crystal & symmetry & theory & volume [Å³/atom] \\
\hline
RbKCsTiOF5 & Imm2 & PBEsol & 21 \\
WAlSeS3 & Amm2 & r2SCAN & 20 \\
MoCuNi2 & Pmm2 & r2SCAN & 12 \\
GaAl3N2As2 & Cmm2 & HSE06 & 16 \\